DFT-r2SCAN predicts that As substituting for Se (next to 2 Ag, 3 Ca and 1 Y) in Ca2YAgSe4 [P2/m] (1 in 16) has a cell length a of 7.179 Å, a unit-cell edge length b of 4.147 Å, a lattice parameter c of 7.186 Å, an average of the 6 shortest interatomic distances from the doping site of 2.849 Å and a ΔV_atom/V_atom of -0.042 %.

r2SCAN+D3(BJ) gives TaW3S7Se [Pm, No. 6] a cell length a of 5.588 Å, a unit-cell edge length b of 3.226 Å and a lattice parameter c of 12.37 Å.

DFT-r2SCAN gives Pb substituting for Sc in BaSc2O4 [I41/amd] (1 in 8) a cell length a of 6.735 Å, a lattice parameter c of 9.558 Å, an average of the 6 shortest interatomic distances from the doping site of 2.396 Å and a ΔV_atom/V_atom of 2.917 %.

DFT-r2SCAN gives SrAg6In4 [P3, No. 143] a cell length a of 7.773 Å and a lattice parameter c of 4.660 Å.